1. tetragonal WSi2 (I4/mmm), -3% uniaxial strain along [100], other dimensions held: LAK electronic density of states near the Fermi level (within about 0.2 eV) 0.071 states/eV per atom, strain-induced change in total energy 18.18 meV atom⁻¹, σ (uniaxial, tension positive) -14.84 GPa
2. ordered Ta0.25Nb0.75 (Pm-3n, cubic), fixed TaMo3 cell: DFT (PBE) electronic density of states near the Fermi level (within about 0.2 eV) 1.286 states/eV per atom
3. Ag2In (P63/mmc): DFT (PBEsol) electronic density of states near the Fermi level (within about 0.2 eV) 0.226 states/eV per atom
4. CaZrPd4P4 (C2/m), +0.5% biaxial strain in the (100) plane: LAK electronic density of states near the Fermi level (within about 0.2 eV) 0.301 states/eV per atom
5. ordered Zr0.25Ti0.75Si (Pmmm, orthorhombic): r2SCAN meta-GGA electronic density of states near the Fermi level (within about 0.2 eV) 0.525 states/eV per atom
6. YGa2 (P6/mmm, hexagonal), -3% [0001] uniaxial strain: DFT (PBEsol) electronic density of states near the Fermi level (within about 0.2 eV) 0.498 states/eV per atom, Fermi velocity averaged over the Fermi surface 5.705 10⁵ m/s
7. HgAl5 (P2/m): r2SCAN meta-GGA (remark: doubtful: the k-mesh, or the interpolation on it, may be too coarse) electronic density of states near the Fermi level (within about 0.2 eV) 0.357 states/eV per atom
8. Hf2Li (I4/mmm, tetragonal), fixed Hf2Ag cell: DFT-LDA electronic density of states near the Fermi level (within about 0.2 eV) 0.574 states/eV per atom, Fermi velocity averaged over the Fermi surface 4.050 10⁵ m/s
9. TiOBr, freestanding sheet: WC electronic density of states near the Fermi level (within about 0.2 eV) 0.511 states/eV per atom
10. Mo3SnTe8, freestanding sheet: PBE+D3(BJ) electronic density of states near the Fermi level (within about 0.2 eV) 0.447 states/eV per atom
11. L1₀-ordered AgAu, -1% [100] uniaxial strain: DFT (PBE) electronic density of states near the Fermi level (within about 0.2 eV) 0.281 states/eV per atom, Fermi velocity averaged over the Fermi surface 12.44 10⁵ m/s, strain-induced change in total energy 0.389 meV atom⁻¹, σ (uniaxial, tension positive) -0.581 GPa
12. MoFeB (P-62m, hexagonal): vdW-DF-cx electronic density of states near the Fermi level (within about 0.2 eV) 0.555 states/eV per atom, spin polarization near the Fermi level 4.43 %, largest local spin magnetic moment μ_spin 1.097 Bohr magnetons